Computed values

Within r2SCAN, the single Shockley stacking fault (1SSF) (4,2) on the (0001) plane of SiC [P63mc, #186] (6H polytype, Zhdanov numbers counted towards the Si face, with 10×10²⁰ free holes per cm³) (remark: not checked against measurements) is found to have a planar fault energy of 1.8 mJ/m².